DFT results

r2SCAN+rVV10 predicts that the Se adatom on the S side of free-standing monolayer Janus 2H-MoSSe has a most stable charge with Fermi level in mid gap of 0.00 e.

PBEsol ΔSCF on r2SCAN+rVV10 geometries gives an N atom (in Cl2H2MoNO; bonded to 2 H and Mo; donating an H bond to O) of the adsorbed product of the step O-MoOCl3* + NH3 → O-MoOCl2(NH2)* + HCl (earlier: MoOCl4 binds at O-H and loses Cl as HCl) on SiO2(101) (α-cristobalite, single SiOH: 4.9 nm⁻²) (adsorbed at an areal density of 0.61/nm²) (remark: its lab check passed, but had no case like this; the product may have lower forms; less sure, as electrons probably drifted into a level that the hole pulls down) a core-level N 1s binding energy (from the vacuum level of the adsorbate-free surface, calibrated to one measured line) of 404.32 eV.